HSE06 predicts that OsPr2LiO6 (No. 14) (remark: 4f levels left out) has a theoretical Eg^dir of 2.41 eV.

r²SCAN+rVV10 gives La2SeS2(01-11) surface (No. 164) a surface energy σ of 0.61 J/m².

r2SCAN predicts that NiBa3O4 (No. 55) has a volume of 18.1 Å³ per atom.

PBEsol gives CuYSi (No. 194) a theoretical energy band gap of 0.00 eV.

r²SCAN+rVV10 predicts that Rb2SeS2 (No. 36) has a mass density of 3.46 g cm⁻³, a formation energy with respect to competing phases of -6 meV/atom and a cohesive energy of 3.08 eV atom⁻¹.

r²SCAN+rVV10 predicts that BeZn3S4(110) surface (No. 121) has a surface energy σ of 0.73 J/m².

r2SCAN gives Rb2GeS3 (No. 12) a shear modulus G of 5 GPa and a tensile modulus of 15 GPa.

r²SCAN+U gives ReMnF6 (No. 148) a volume of 14.2 Å³ per atom.

HSE06 predicts that CrAlMgO4 spinel (No. 74) has a phonon MFP at 50% of cumulative κL at 300 K from the HSE06 Boltzmann transport equation of 131.0 nm and a relative contribution of four-phonon processes to the scattering of heat-carrying modes at 300 K, from the Boltzmann transport equation with HSE06 of 2.1 %.

Boltzmann equation in r²SCAN gives K2PbIn2O6 (Cmcm) (temperature: 300) an average κL (r2SCAN, 300 K) of 4.93 W/m·K, a κ_lat along the lowest-conductivity axis (T = 300 K, BTE, r²SCAN) of 2.26 W/m·K, a lattice thermal conductivity anisotropy ratio κ_max/κ_min at 300 K (BTE, r2SCAN) of 2.78, a mean phonon Γ/ω at 300 K (r2SCAN BTE) of 2.32 % and a coherence fraction κC/(κP + κC) at 300 K from r2SCAN BTE calculations of 6.36 %.

HSE06 gives NiY2BaO5 (No. 71) (remark: without scattering by spins) a κ_lat (a axis, 300 K, HSE06 BTE) of 3.57 W/m·K, a κ_lat along the b axis at 300 K from the phonon Boltzmann equation in HSE06 of 2.82 W/m·K, a κL along c at 300 K (HSE06, phonon BTE) of 2.33 W/m·K, an average lattice thermal conductivity without isotope scattering at 300 K from the Boltzmann transport equation using HSE06 of 2.91 W/m·K and a lattice contribution to the thermal conductivity at 300 K, maximum over all directions (Boltzmann transport, HSE06) of 3.57 W/m·K.

r2SCAN gives BaRh2B2 (I4/mmm) a ΔHf of -0.58 eV atom⁻¹.

r2SCAN predicts that KSr(CO3)F (potassium strontium fluorocarbonate) (No. 187) has a bulk elastic modulus of 50 GPa.

r²SCAN+U gives Fe3VP4O16 (No. 6) a mass density of 3.59 g cm⁻³ and a formation energy with respect to competing phases of 12 meV/atom.

r2SCAN gives SnGaPd14 (No. 123) a mass density of 11.52 g cm⁻³, a formation energy with respect to competing phases of 19 meV/atom, a cohesive energy of 4.22 eV atom⁻¹ and a Fermi-level density of states of 0.87 per eV per atom.

Boltzmann equation in PET-MAD, on a structure that the potential relaxed and DFT didn't predicts that Al4GeO8 (C2/m) (temperature: 300, grain: 20) has a relative weight of the Wigner coherence term in κ_lat at 300 K (BTE with an ML interatomic potential) of 2.07 %, a fractional four-phonon scattering rate Γ4/Γ_tot of heat-carrying phonons at 300 K from the Boltzmann transport equation (BTE) using an ML interatomic potential of 2.9 %, a phonon MFP at 50% of cumulative κL at 300 K from the Boltzmann transport equation with an MLIP of 46.6 nm, an aa component of the lattice thermal conductivity tensor at 300 K (phonon Boltzmann equation, ML interatomic potential) of 15.62 W/m·K, a MLIP-BTE κl ∥ b at 300 K of 41.27 W/m·K and a MLIP-based BTE lattice thermal conductivity along c at 300 K of 20.69 W/m·K.

HSE06 gives CuAg2SbS4 (No. 82) a theoretical energy band gap of 0.88 eV.

r2SCAN predicts that Li2Cs2As (No. 166) has a reflectance difference between polarizations at 633 nm of 9 points.

r2SCAN gives Zr4GeC3 (No. 194) an ωp,mid/ωp,max (principal values) of 1, a flat-surface absorptance averaged over the solar spectrum of 48 %, a visible light transmission (VLT) at 10 nm film thickness of 27 %, a localized surface plasmon resonance quality factor −ε1/ε2 at 633 nm of 0.00, a R(633 nm) of 51 % and a reflectance difference between polarizations at 633 nm of 2 points.

optB88-vdW predicts that Ti2FeSi2 (C2/m) has a net magnetization of 0.00 μ_B/atom.

r2SCAN predicts that Cr3BO6(101) surface (No. 62) has a surface energy σ of 1.80 J/m².

r2SCAN gives RbAlO2 (rubidium aluminate) (No. 227) a theoretical energy band gap of 4.26 eV.

AMSET without the carriers' screening of phonons (r²SCAN's bands fitted to HSE06's, with spin-orbit coupling) gives Cu3TaTe2Se2 (Cmm2) a Fröhlich scattering fraction for holes in the impurity-free crystal at 600 K of 92 %, a ratio of the maximum p-type power factor along the best axis to the worst-axis power factor at the same carrier concentration (AMSET, 600 K) of 1.5, a p-type PF_max (AMSET, best axis, 600 K) of 26.6 μW/(cm K²), an AMSET electrical conductivity at 600 K for a hole concentration of 10¹⁹ cm⁻³ of 189 S/cm and a hole mobility at p = 10¹⁹ cm⁻³ and 600 K (AMSET) of 118 cm2/V·s.

r2SCAN gives Zn2MgSe3 (No. 36) a mass density of 4.54 g cm⁻³, a formation energy with respect to competing phases of 11 meV/atom and a cohesive energy of 3.09 eV atom⁻¹.

r2SCAN gives Tl2Sc2Y2O (No. 139) a volume of 22.2 Å³ per atom.

phonons alone in r²SCAN, at 300 K predicts that MgHo2Ge2 (No. 127) has a r2SCAN electron mean free path at 300 K of 10.7 nm.

r2SCAN predicts that CdMg4S5 (No. 119) has a net magnetization of 0.00 μ_B/atom.

r²SCAN+rVV10 predicts that Ca2In2SeS4 (P-3m1) has a highest directional κL at 300 K (r2SCAN+vdW) of 9.9 W/m·K.

r2SCAN gives the (31-1) surface of Fe8Al2Si (C2/m) an E_vac − EF of 4.27 eV.

HSE06 gives cubic spinel zinc gallium oxide a net magnetization of 0.00 μ_B/atom.

r2SCAN gives Ir2InO6 (No. 11) a max. atomic moment of 0.20 μ_B, a net magnetization of 0.00 T and an energy of the lowest non-ferromagnetic order relative to the ferromagnetic state of -4 meV per magnetic atom.

r²SCAN+rVV10 predicts that SnHgCa (No. 186) has an ωp,a of 1.80 eV, an intraband plasma frequency for b-axis polarisation of 1.80 eV, a c-axis plasma frequency of 1.12 eV and a plasma frequency maximized over polarization directions of 1.80 eV.